First-principles data

Task: estimate the r2SCAN result for WSe3O12 (C2).
Answer: energy of mixing ΔE_mix (reference states: SeO3 and WO3, both in space group P6322) -12.05 meV atom⁻¹